We ran rev-vdW-DF2//r2SCAN+rVV10 on adsorbed HfCl4 on hydroxylated bixbyite-type Y2O3(111), 3.1 bridging OH/nm² (coverage 0.52 per nm², reacted: split into HfCl3 (on O and Y) and Cl (on Y), 1 Hf-Cl bond opened) (remark: not checked against measurements; other products may be lower) and found that its reactive adsorption energy from the gas (negative if exothermic) is -4.74 eV.
We ran rev-vdW-DF2 on XeF2 on O-terminated TiN(111), with a full O layer occupying the next N layer's sites (coverage 1.08 per nm², reacted: split into Xe (unbound) and 2 × F (on Ti), 2 Xe-F bonds opened) (remark: not checked against measurements; an idealized termination; other products may be lower) and found that its reactive adsorption energy from the gas (negative if exothermic) is -6.49 eV.
We ran vdW-DF2 on HCl adsorbed on bare Ir(111) (coverage 0.98 per nm², reacted: split into Cl (on Ir) and H (on Ir), 1 Cl-H bond opened) (remark: the same calculation in r2SCAN+rVV10 missed its lab check; other products may be lower) and found that its reactive adsorption energy from the gas (negative if exothermic) is -0.86 eV.
When N2H4 adsorbed on bare Si(100), with buckled dimers (p(2×2)) (coverage 0.85 per nm², reacted: split into 2 × NH2 (on Si), 1 N-N bond opened) is calculated with HSE06-D3//r2SCAN+rVV10 (remark: the same calculation in r2SCAN+rVV10 missed its lab check; other products may be lower), the reactive adsorption energy from the gas (negative if exothermic) is -4.47 eV.
We ran RPBE-D3//r2SCAN+rVV10 on HF adsorbed on the hydroxylated monoclinic ZrO2 (-111) surface (4.5 bridging OH/nm²) (coverage 0.75 per nm², reacted: split into F (on Zr) and H (on O), 1 F-H bond opened) (remark: not checked against measurements; other products may be lower) and found that its reactive adsorption energy from the gas (negative if exothermic) is -1.52 eV.
When SiH4/RuAl(110), clean surface (coverage 1.00 per nm², reacted: split into SiH2 (on Ru) and 2 × H (on Ru), 2 Si-H bonds opened) is calculated with rev-vdW-DF2 (remark: the same calculation in r2SCAN+rVV10 missed its lab check), the reactive adsorption energy from the gas (negative if exothermic) is -2.87 eV.
We ran vdW-DF2 on HexSH adsorbed on bare θ-TaN(0001), ending in Ta (coverage 1.12 per nm², reacted: split into C6H13S (on Ta) and H (on Ta), 1 S-H bond opened) (remark: the same calculation in r2SCAN+rVV10 missed its lab check; the surface is metastable, as it has a lower form; other products may be lower) and found that its reactive adsorption energy from the gas (negative if exothermic) is -3.94 eV.
When H3SiNMe2 adsorbed on the clean Co(0001) surface (coverage 1.19 per nm², reacted: split into SiC2H8N (on Co) and H (on Co), 1 Si-H bond opened) is calculated with r2SCAN+rVV10 (remark: this method missed its lab check; other products may be lower), the reactive adsorption energy from the gas (negative if exothermic) is -2.78 eV.
When H2S adsorbed on bare rutile GeO2(110) (coverage 0.93 per nm², reacted: split into SH (on Ge) and H (on O), 1 S-H bond opened) is calculated with r2SCAN+rVV10 (remark: not checked against measurements; depends on the slab's thickness), the reactive adsorption energy from the gas (negative if exothermic) is -1.58 eV.
When In(CH3)3/GaAs(110) (clean surface) (coverage 0.74 per nm², reacted: split into InC2H6 (on As) and CH3 (on Ga), 1 In-C bond opened) is calculated with rev-vdW-DF2//r2SCAN+rVV10 (remark: the same calculation in r2SCAN+rVV10 missed its lab check; other products may be lower), the reactive adsorption energy from the gas (negative if exothermic) is -1.49 eV.
We ran RPBE-D3//r2SCAN+rVV10 on O3 adsorbed on single-layer MoS2 without a substrate (coverage 0.72 per nm², reacted: split into O (on S) and O2 (unbound), 1 O-O bond opened) (remark: not checked against measurements; other products may be lower) and found that its reactive adsorption energy from the gas (negative if exothermic) is -2.07 eV.
We ran rev-vdW-DF2//r2SCAN+rVV10 on HF adsorbed on aminated monoclinic HfO2(001), with 3.8 bridging NH2 and 3.8 bridging OH per nm² (coverage 0.95 per nm², reacted: split into F (on Hf) and H (on N), 1 F-H bond opened) (remark: not checked against measurements; the surface is metastable, as it has a lower form; other products may be lower) and found that its reactive adsorption energy from the gas (negative if exothermic) is -1.97 eV.
When H2O/GaN(10-10), clean surface (coverage 1.01 per nm², reacted: split into OH (on Ga) and H (on N), 1 O-H bond opened) is calculated with RPBE-D3//r2SCAN+rVV10 (remark: not checked against measurements), the reactive adsorption energy from the gas (negative if exothermic) is -2.18 eV.
We ran r2SCAN+rVV10 on Hf(NEt2)4 adsorbed on amorphous SiO2 with 4.1 OH per nm² (coverage 0.34 per nm², reacted: HfC16H41N4 (with H from the surface, on O)) (remark: this method missed its lab check; one small patch, and a learned potential made the glass; the surface is metastable, as it has a lower form; other products may be lower) and found that its reactive adsorption energy from the gas (negative if exothermic) is -2.39 eV.
We ran vdW-DF2 on benzotriazole adsorbed on bare RuO2(110) (coverage 0.85 per nm², reacted: split into C6H4N3 (on Ru) and H (on O), 1 N-H bond opened) (remark: the same calculation in r2SCAN+rVV10 missed its lab check; other products may be lower) and found that its reactive adsorption energy from the gas (negative if exothermic) is -2.14 eV.
When NH/hydroxylated α-Al2O3(0001), bridging OH density 15.3 nm⁻² (coverage 0.73 per nm², reacted: NH2 (with H from the surface, on O)) is calculated with RPBE-D3//r2SCAN+rVV10 (remark: not checked against measurements; other products may be lower), the reactive adsorption energy from the gas (negative if exothermic) is -2.09 eV.